Calculations on Os on the Si site in 4H-carborundum (4H polytype, charge +2, spin 1, on the quasi-cubic site of Si, about C3v symmetry, nucleus: Si with 4 C at 1.86 to 1.94 Å, 3.11 Å from the atom with the most spin, mean of 3 alike) with DD-PBE0 on HSE06 geometries yield a site spin magnetisation (Voronoi-cell integration) of 0.027 electrons.
Calculations on the band of the symmetric C-H stretch of CH3 bonded to C (2 modes per cell) at the reacting site after the step AlMe2(OiPr) → AlMe(OiPr)* + Me* on bare Mo(110) surface (computational cell 1.1 nm² in area) with GGA-PBEsol (remark: the product may have lower forms) yield a bond length averaged over the stretching bonds of 1.106 Å.